Q: What does LAK ΔSCF on r²SCAN geometries give for an O atom (of a hydroxyl; neighbours Ga at 1.89 Å (which has 4 O), In at 2.16 Å (5 O), In at 2.61 Å (6 O); H at 1.040 Å; 1.04 Å from the defect) at interstitial H (charge +1; as a hydroxyl; nearest metals Ga at 2.4 Å, Ga at 2.7 Å, In at 2.8 Å, In at 2.8 Å and In at 2.8 Å) in indium gallium oxide (amorphous, 1 In per 1 Ga) (remark: a learned potential made the glass; without the cell's charged background, about 0.2 eV higher per unit of positive charge)?
A: The XPS chemical shift ΔE$_b$ of the O 1s level relative to its mean in the defect-free film is 1.69 eV.

Task: estimate the r²SCAN ΔSCF on HSE06 geometries result for an O atom (bonded to 3 Al at 1.77 to 1.98 Å; 2.1 Å from the defect's centre; 4.7 Å into the amorphous Al2O3 from the interface) at an O vacancy (charge +2; 4.3 Å into the amorphous Al2O3 from the interface) in a stack of amorphous Al$_2$O$_3$/amorphous InGaZnO$_4$ heterostructure (remark: atoms' shifts narrowly missed their lab check; one small model of the interface; includes a wider rearrangement of the stack).
Answer: change in the same atom's O 1s binding energy on introducing the defect 1.34 eV